a Zn vacancy with extra H near the interface of a-HfO2 deposited on a-InGaZn4O7 (2.2 angstroms inside the InGaZn4O7 (amorphous) from interface 1) was studied in r²SCAN (remark: one site in one model; the defect moves or rebonds away from this site; includes a wider rearrangement of the stack; a lower state of another sort isn't counted; the passivant doesn't stay bonded at the defect; not checked against measurements), where its binding energy of H relative to interstitial H at 5.8 Å into the amorphous InGaZn4O7, positive for bound, EF at the a-InGaZn4O7 VBM equals 0.78 eV.